DFT results

When LiPdPtGa (I-4m2, No. 119) is calculated with r2SCAN, the avg. Bader vol. (Li) is 2.9 Å3, the avg. Bader vol. (Pd) is 17.9 Å3, the avg. Bader vol. (Pt) is 21.8 Å3 and the avg. Bader vol. (Ga) is 11.6 Å3.
We ran r2SCAN on SrYMg2Ni8 (R3m) and found that its local magnetic moment on Y is -0.06 μ_B.
We ran r2SCAN on Ba3(BH4)3(BO3) (Cmc21) and found that its mean atomic volume is 13.1 Å³ per atom.
We ran r2SCAN+U on LaTi<sub>11</sub>O<sub>20</sub> (P-1, No. 2) and found that its elastic stiffness C24 is -3.0 GPa, its elastic stiffness C25 is -7.5 GPa, its elastic stiffness C26 is 6.9 GPa, its elastic stiffness C34 is -5.0 GPa, its elastic stiffness C35 is -14.7 GPa and its elastic stiffness C36 is -2.3 GPa.